Ge2 La1 Ru2 Sr1 (P4mm, no. 99) / HSE06 / density of states within about 0.4 eV of the Fermi level: 0.517 states/eV per atom
Bi1 Pd3 (Pmma, no. 51), neutral palladium vacancy (site 2 of 4), 32 atoms per supercell / PBEsol / density of states within about 0.4 eV of the Fermi level: 0.519 states/eV per atom
Cl2 Cu1 O2 Sr2 (I4/mmm, no. 139), tellurium atom occupying a chlorine lattice site, sublattice concentration 1/10 / BEEF-vdW (remark: doubtful) / density of states within about 0.4 eV of the Fermi level: 0.214 states/eV per atom
Se1 Te1 U1 (Pnma, no. 62) / HSE06 / density of states within about 0.4 eV of the Fermi level: 0.114 states/eV per atom / spin polarisation near the Fermi level: 53.14 % / largest spin moment on one atom: 1.970 μB
B2 Nb1 (P3̄m1, no. 164), silicon atom occupying a niobium lattice site, sublattice concentration 1/18 / r2SCAN / density of states within about 0.4 eV of the Fermi level: 0.320 states/eV per atom
La2Ni4InGa3 (P-4m2), neutral Ga-on-La antisite, 30-atom cell / PBEsol / density of states within about 0.4 eV of the Fermi level: 0.701 states/eV per atom
CaPd2P2 (P2/m) / r2SCAN+SOC / density of states within about 0.4 eV of the Fermi level: 0.340 states/eV per atom
Ag1 Ca1 In1 Y1 (F4̄3m, no. 216), lead atom occupying an indium lattice site, sublattice concentration 1/8 / PBEsol / density of states within about 0.4 eV of the Fermi level: 0.527 states/eV per atom
Al4 Nb2 Y1 (I4/mmm, no. 139), neutral yttrium-on-aluminum antisite defect, 28 atoms per supercell / HISS (remark: doubtful: the average over energy may be far from the value at the Fermi level itself, and can even change the other way) / density of states within about 0.4 eV of the Fermi level: 0.416 states/eV per atom
ZnCu (Fd-3m) / r2SCAN / density of states within about 0.4 eV of the Fermi level: 0.261 states/eV per atom
Ba3 Ca1 O9 Sn2 (P3̄m1, no. 164), neutral barium vacancy (site 2 of 2), 30 atoms per supercell / v2-sregTM / density of states within about 0.4 eV of the Fermi level: 0.973 states/eV per atom
ZrPdNiSn (F-43m) / r2SCAN+rVV10 / density of states within about 0.4 eV of the Fermi level: 0.471 states/eV per atom
Cu2 O3 Sr1 (Cmmm, no. 65) / AM05 / density of states within about 0.4 eV of the Fermi level: 0.306 states/eV per atom
C3 Hf4 Sb1 (P6₃/mmc, no. 194) / mBEEF (remark: doubtful) / density of states within about 0.4 eV of the Fermi level: 0.325 states/eV per atom
Pb8 Sc5 Zr3 (Cm, no. 8) / MS-B86bl / density of states within about 0.4 eV of the Fermi level: 0.583 states/eV per atom
Bi1 Cu8 In6 Sb3 Sn6 (Pm, no. 6) / PBEsol / density of states within about 0.4 eV of the Fermi level: 0.372 states/eV per atom / energy of mixing from Cu4In3Sn3Sb2 and Cu4In3Sn3Bi2 in the R3m structure: 0.908 meV/atom